Cs6Ag3Ta2SbTe12 [Fddd], neutral Ag vacancy by r2SCAN+rVV10 => change in net spin moment caused by a single vacancy 0.73 Bohr magnetons
Hg$_2$Ir$_2$O$_7$ [Fd$\bar{3}$m, no. 227], neutral oxygen-site vacancy by r²SCAN => change in net spin moment caused by a single vacancy -6.52 Bohr magnetons